We ran PBEsol (partly with r²SCAN force constants) + T-matrix and Boltzmann transport on Cu_i in zinc-blende boron nitride (charge state -1, free-carrier scattering neglected, defect concentration 1 × 10²⁰ cm⁻³) (remark: the same calculation in r2SCAN missed its lab check on dopants that give free carriers; the defect's scattering is probably a little low; from a small supercell, whose images affect the defect strongly) and found that its lattice thermal conductivity at 200 K is 381 W/(m K), its lattice thermal conductivity at 400 K is 225 W/(m K) and its lattice thermal conductivity at 600 K is 200 W/(m K).
When GeCl2 + CH3 → GeCl + CH3Cl (abstraction, gas phase) is calculated with r²SCAN-D4 on a saddle from the learned potential OrbMol-v2 (remark: not checked against measurements; DFT didn't confirm this saddle), the transition-state electronic energy relative to the separated reactants (doublet path) is 63.1 kJ/mol.
When the dissociative attachment process e + AlCl3 → Cl + AlCl2⁻ in the gas phase is calculated with CCSD(T)//ωB97X-D3(BJ) (remark: not checked against measurements), the thermochemical threshold energy at 0 K is 2.62 eV.
When Ag migration by the vacancy mechanism in TiAl3 in I4/mmm (on Al's site, paired with a vacancy of Al) is calculated with optB86b-vdW on r²SCAN geometries (remark: not checked against measurements; the host rearranges differently round the pair and the lone vacancy), the solute-vacancy binding energy (positive if they attract) is 0.34 eV.
When Br in place of one Nb atom 4.6 Å below the Nb(110) surface is calculated with BEEF-vdW on rescaled rev-vdW-DF2 geometries (remark: the same calculation in rev-vdW-DF2 missed its lab check on pure metals), the substitution energy (Br taken from gaseous HBr minus ½ H2, Nb returned to solid Nb) is 1.86 eV.
We ran r²SCAN on H_i in a-In-Ga-Sn-O (In:Ga:Sn = 4:1:1) (charge state -1, H forms a hydroxyl on an O with two In neighbours (2.07, 2.11 Å), nearest other O 1.63 Å from H) (remark: a learned potential made the glass; this method's wavenumbers just missed their lab check) and found that its harmonic O-H stretch wavenumber is 3185 cm-1, its O-H bond length is 0.989 Å and its Bader charge of H is 0.63 e.
When the initial uptake of methoxo(methyl)bis(methylcyclopentadienyl)hafnium with no inhibitor on bare Cu(111) versus bare amorphous Al2O3 (precursor at 10 Pa) is calculated with transition-state theory on r²SCAN+rVV10 (no better than guessing on published processes) (remark: this method missed its lab check on sticking probabilities; first steps on ideal surfaces, not a film's selectivity; one patch of a glass that a learned potential made; the limits are for a further step that takes 1 s or no time; this approach missed its lab check on selectivity; uptake on Cu(111) may be too high; uptake on bare Al2O3 may be too high), the lower limit of log10 of the uptake rate on Cu(111) over that on bare Al2O3 (150 °C) is -5.3, the lower limit of log10 of the uptake rate on Cu(111) over that on bare Al2O3 (250 °C) is -5.9, the lower limit of log10 of the uptake rate on Cu(111) over that on bare Al2O3 (350 °C) is -6.1, the upper limit of log10 of the uptake rate on Cu(111) over that on bare Al2O3 (150 °C) is -0.1, the upper limit of log10 of the uptake rate on Cu(111) over that on bare Al2O3 (250 °C) is -0.9 and the upper limit of log10 of the uptake rate on Cu(111) over that on bare Al2O3 (350 °C) is -1.9.
When magnesium-doped ZrO2 in the polar Pca2_1 phase, Mg on 3.12% of cation sites with compensating V_O on 1.56% of O sites (epitaxially strained to the (001) plane of the polar phase at +2% biaxial strain, in its own lowest-energy orientation, single Zr31MgO63 SQS) is calculated with HSE06 on r²SCAN+rVV10 geometries (remark: not checked against measurements), the highest filled level relative to the polar Pca21 film's (aligned at the anions) is -0.01 eV and the lowest empty level relative to the polar Pca21 film's (aligned at the anions) is 0.04 eV.